Simulation summary

1. Fe4Ni15Al in P4/mmm: Meep, on r²SCAN photomask dense-line image contrast 95.3 %, mask ΔBF between two pitches 7.6 nm
2. CaCo2Ge2 in I4/mmm, (001) surface: r²SCAN surface energy 1.19 J m-2
3. GeNiO$_{4}$Zn in P4$_{1}$22, no. 91: Boltzmann equation in r²SCAN+U κ$_{C}$/(κ$_{P}$ + κ$_{C}$) at T = 300 K (r2SCAN+U phonon BTE) 2.00 %, average frequency-normalised phonon broadening at 300 K from r2SCAN+U Boltzmann transport calculations 1.10 %
4. LiN$_{2}$P in I$\bar{4}$2d, no. 122: PBEsol, with HSE06's band energies n-type weighted mobility μ$_{n}$(m$_{d}$*/m$_{0}$)^(3/2) 89 cm2/V·s, μ$_{e}$ ∥ c in a uniaxial crystal 320 cm2/V·s